According to PBEsol on HSE06 geometries, Cr(Sn) in rutile tin dioxide (charge +2, spin 1, about C2v symmetry, nucleus: Cr with 6 O at 1.67 to 2.26 Å, part of the defect and with the most spin) (remark: not checked against measurements) has an eQV_zz/h at the ⁵³Cr nucleus of -31.5 MHz.

According to HSE, Cr on B's site in BN in F-43m (charge +1, spin 1, about Td symmetry, nucleus: Cr with 4 N at 1.77 Å, part of the defect and with the most spin) (remark: not checked against measurements) has an eQV_zz/h at the ⁵³Cr nucleus of 0.00 MHz.

At the DD-PBE0 on HSE06 geometries level, the Au(Si)-Crᵢ complex in silicon (charge +1, spin 1, about C3v symmetry, nucleus: Cr with 9 Si at 2.49 to 2.77 Å and 1 Au at 2.59 Å, part of the defect and with the most spin) (remark: not checked against measurements; may be spin-contaminated) shows an eQV_zz/h at the ⁵³Cr nucleus of 1.31 MHz.